Formula, Symmetry, System, Theory, Remark, Result
Rh(111) (Fm3̄m)/Hf(0001) (P6₃/mmc) stack, -, -, r2SCAN+rVV10, -, ideal work of separation 6.03 J m-2; shortest interatomic distance across the interface 2.45 Å; work function difference (Rh minus Hf) 0.525 eV
WC(112̄0) (P6̄m2)/NbPd₃(112) (I4/mmm) stack, -, -, r2SCAN+rVV10, -, ideal work of separation 5.04 J m-2; shortest interatomic distance across the interface 2.25 Å; work function difference (WC minus NbPd₃) -0.239 eV
Nb5S4, I4/m, -, DFT (r2SCAN), -, incompressibility 143 GPa
film of V(110) on Zr-ended SrZrO₃(010), -, -, r2SCAN+rVV10, this method failed a lab check: a work of adhesion's change between two substrates, ideal work of separation 2.15 J m-2; adhesion work (no more than twice the surface energy of the metal) 2.15 J m-2; Young's contact angle 105 deg
film of Cr(110) on Y₂SiO₅(1̄11), -, -, r2SCAN+rVV10, -, film–substrate separation 1.61 Å
GaN(112̄0) (P6₃mc)/HfS₃(001) (P2₁/m) interface, -, -, r2SCAN+rVV10 with HSE06 band edges, -, valence-band edge of GaN above that of HfS₃ 0.605 eV; conduction-band edge of GaN above that of HfS₃ 1.87 eV
PbGa4O8, C2/m, -, an estimate of the branch point (r2SCAN+rVV10), -, branch-point energy E_BP above the valence-band edge 2.90 eV
MgAl₂O₄(110) (Fd3̄m)/BiScO₃(010) (Cc) interface, -, -, r2SCAN+rVV10 with HSE06 band edges, -, valence-band edge of MgAl₂O₄ above that of BiScO₃ -0.920 eV; conduction-band edge of MgAl₂O₄ above that of BiScO₃ 2.76 eV
Cmce Ga(100) on Pmn21 Ag3PS4(010), -, -, r2SCAN+rVV10, this method failed a lab check: work of separation, ideal work of separation 0.606 J m-2
Sb on InAs(110), -, -, DFT (r2SCAN), -, γ_int 0.553 J m-2
"CaCl₂(010) (Pnnm)/B₄C(010) (Cm) stack, lattice match 2", -, -, r2SCAN+rVV10, -, shortest interatomic distance across the interface 1.82 Å; interface dipole barrier 0.652 eV
Zr₅Te₄, "I4/m, #87", (110) face, DFT (r2SCAN), -, specific surface energy 0.49 J m-2